HSE06 at r2SCAN's lattice predicts that an As atom occupying a Si lattice site next to the O self-interstitial in α-quartz SiO2 (C1-symmetric defect with net charge -1) has an O–Si bond length at the defect (72-site supercell, single k-point) of 1.675 Å.
r2SCAN+rVV10 gives a surface O atom (bonded to Si; accepting an H bond from N, accepting an H bond from O; level with the adsorbate-free surface's top heavy atom) beside reacted Sn(NMe2)4 (split into C6H19N3Sn (with H from the slab, on Si) and C2H6N (on Si)) on (2×1)-reconstructed Si(100) surface with one Si–OH and one Si–H per dimer, all Si–OH on the same side of the row (adsorption density 0.85 nm⁻²) (remark: other products may be lower) a r(O-Si) of 1.60 Å, a d(H···A) of the H-bond accepted from O of 1.79 Å and a d(H···A) of the H-bond accepted from N of 1.51 Å.